Computed values

formula & space group & case & method & remark & result \\
\hline
WHBr$_{6}$ & P$\bar{1}$, no. 2 & - & r²SCAN+U+rVV10 & - & energy separation to the next valence band of the same spin 0.27 eV \\
Ga$_{8}$Rh$_{3}$Y$_{3}$ & Immm, no. 71 & - & DFT-r2SCAN & - & unscreened plasma energy of the conduction electrons 3.11 eV; minimum principal-axis bare plasma energy ħω_p,min 2.30 eV; lowest-energy plasmon 14.26 eV; percentage of solar radiation absorbed by an opaque slab 44 %; light transmittance τ$_{v}$ of a 10 nm layer 24 %; energy width ΔE of the hyperbolic window 0.00 eV \\
La$_{6}$Si$_{2}$N & P2$_{1}$/c, no. 14 & - & DFT-r2SCAN & - & d(log moment)/d(log volume) 2.28; modulus of hydrostatic compression 42.0 GPa \\
TaRb$_{3}$O$_{4}$ & Pnma, no. 62 & - & DFT-r2SCAN & - & principal EFG component V$_{zz}$ at the Ta site -6.31 ×10²¹ V/m²; EFG asymmetry parameter η at the Ta site 0.73; absolute value of eQV_zz/h at the tantalum nucleus 484 MHz; highest NQR transition frequency for Ta 97.8 MHz \\
La2Au4Zn3Ga & P-4m2 & - & DFT-r2SCAN & - & reflectance at 450 nm 60 %; reflectance at 550 nm 60 %; reflectance at 633 nm 66 %; reflectance at 650 nm 67 % \\
CoPd2 & I4/mmm & - & DFT-r2SCAN & - & K$_{0}$ 177 GPa \\
Hg$_{2}$KO$_{2}$I & P6$_{2}$22, no. 180 & - & r²SCAN+rVV10 & - & electron mass m* in the basal (ab) plane 0.44 m_0; effective mass of electrons along the crystallographic c axis 0.96 m_0 \\
Au$_{5}$Si$_{2}$Bi$_{2}$ & P$\bar{1}$, no. 2 & - & DFT-r2SCAN & - & number of 6p electrons per bismuth atom in filled states 3.2; Bi 6p-band center vs. E$_{F}$ (occupied states) -3.33 eV \\
Pm$_{2}$Cl$_{3}$ & C2/m, no. 12 & - & r²SCAN+rVV10 & - & electron effective mass m$_{n}$* (density of states) 3.6 m_0; effective density of states in the conduction band at 300 K 1.7e+20 per cm³; energy offset of the second conduction band from the first 0.14 eV; hole effective mass 2.9 m_0; hole density-of-states effective mass 4.1 m_0; hole effective density of states (Nv) at 300 K 2.1e+20 per cm³ \\
Y8CP3Te4 & R-3m & - & r²SCAN+rVV10 & - & theoretical VBM–CBM gap 0.00 eV \\
C12H9N3O2S & P-1 & - & r²SCAN+rVV10 & - & mean Bader effective charge Q$_{B}$ of C 0.33 e; mean Bader effective charge Q$_{B}$ of H 0.13 e; mean Bader effective charge Q$_{B}$ of O -1.13 e; mean Bader effective charge Q$_{B}$ of N -0.98 e; mean Bader effective charge Q$_{B}$ of S 0.10 e \\
IrNiP & F$\bar{4}$3m, no. 216 & - & DFT-r2SCAN & - & average volume per atom 13.0 Å³ per atom \\
FeYRbBr$_{6}$ & C2, no. 5 & - & DFT-HSE06 & - & theoretical VBM–CBM gap 3.83 eV \\
K2Ca2PoO6 & C2/m & - & r²SCAN shifted to the HSE06 gap & - & n(589 nm) nearly ⊥ ab 1.78; RI at 589 nm (vibration direction 3° from a) 1.86; refractive index along the b axis at 589 nm 1.88 \\
Ag$_{2}$K$_{3}$CsAs$_{2}$ & Pm, no. 6 & - & r²SCAN+rVV10 shifted to the HSE06 gap & - & refractive index at 36° from [001] at a wavelength of 589 nm 2.76; RI at 589 nm (vibration direction 51° from a) 3.37; refractive index along the b axis at 589 nm 3.78 \\
Zn$_{2}$Pd$_{4}$MgGe & P4/mmm, no. 123 & - & DFT-r2SCAN & - & Pd–Ge nearest-neighbor distance 2.63 angstrom; Pd–Zn nearest-neighbor distance 2.63 angstrom; Mg–Pd nearest-neighbor distance 2.70 angstrom \\
Au$_{3}$Ag$_{8}$Pd & P2/m, no. 10 & - & DFT-r2SCAN & - & imaginary dielectric function ε$_{2}$ (interband only) at 3 eV 5.0; imaginary dielectric function ε$_{2}$ (interband only) at 5 eV 4.4 \\
Cs$_{2}$Sb$_{4}$O$_{7}$ & P$\bar{1}$, no. 2 & 121Sb Mössbauer spectrum & DFT-r2SCAN & - & average Mössbauer isomer shift (IS) referenced to InSb -2.06 mm/s \\
InRh$_{3}$Zr$_{2}$ & P$\bar{3}$m1, no. 164 & - & DFT-r2SCAN & - & number of 5p electrons per indium atom in filled states 2.3; In 5p-band center vs. E$_{F}$ (occupied states) -3.53 eV \\
Zr$_{3}$Hf$_{6}$N & Cmc2$_{1}$, no. 36 & - & DFT-r2SCAN & metallic, and in good metals electrons carry most of the heat & bulk-to-shear modulus ratio 1.74; longitudinal sound velocity 4.36 km/s; sound velocity v$_{T}$ (shear mode) 2.49 km/s; average speed of sound 2.76 km/s; Debye temperature 299 K; κ$_{min}$ 0.69 W/m·K \\
Ga$_{4}$PdMg$_{5}$ & P4/mmm, no. 123 & - & DFT-r2SCAN & - & shear modulus 16.4 GPa; elastic modulus 45.1 GPa; lateral contraction ratio ν 0.38; theoretical density 4.68 g/cm3; modulus of hydrostatic compression 60.1 GPa; universal anisotropy index A^U 5.8 \\
Ni$_{3}$Sb & Pmmn, no. 59 & - & DFT-r2SCAN & - & theoretical VBM–CBM gap 0.00 eV \\
Y2Ir3CuAl4 & P-4m2 & - & DFT-r2SCAN & - & DOS at the Fermi level (SOC included) 0.58 per eV per atom; cohesive energy per atom with spin-orbit coupling (SOC) 5.38 eV per atom \\
FePd2Zn & P4/mmm & - & DFT-HSE06 & - & theoretical VBM–CBM gap 0.00 eV \\